Q: What does PBEsol give for a random distribution of Ru on the Al sublattice of Ru2Al3 intermetallic (I4/mmm) (defect-to-lattice-site ratio 12.0:100, corresponding to 20% of the aluminum positions) (remark: run without spin, though such a defect may be magnetic; a cell changed shape, which a film might not allow)?
A: The DOS at E_F is 0.62 states/(eV atom).

Task: estimate the ωB97M-V//r2SCAN+rVV10 result for the etch step (*Si)2Si(OH)2 + HF(g) → (*Si)SiF(OH)2 + *SiH (HF breaking the Si-Si back bond; once the site has reacted with 1 H2O) on Si(111) with every top Si atom bearing a single H (periodic surface cell, 1.15 nm² in area) (remark: not checked against measurements).
Answer: pre-reaction adsorption energy, negative for a bound state -0.47 eV and reaction energy referenced to the separated reactants -1.25 eV

Q: What does ωB97X-D3(BJ) give for gaseous PCl2(OtBu)⁻ (doublet, anion of: (tert-butoxy)dichlorophosphine)?
A: The shortest centre–ligand P–Cl bond distance is 2.418 Å, the longest P–Cl distance from the central atom to a ligand is 2.439 Å, the P-O internuclear distance is 1.609 Å, the Cl–P–Cl interatomic angle is 162 deg and the angle between the P–Cl and P–O bonds is 93 deg.

Task: estimate the RPBE//r2SCAN+rVV10 result for the reaction 2 P (top layer) → P2(g) + a dimer vacancy (desorption of a group V dimer) at the two atoms of one dimer (bare P and bare P) on clean Si(001)-2×1, strained by −3.0% in its plane, with its top layer of P (slab model with a 2.22 nm² lateral cell) (remark: not checked against measurements; for the first to leave a perfect terrace).
Answer: reaction energy including product desorption 5.34 eV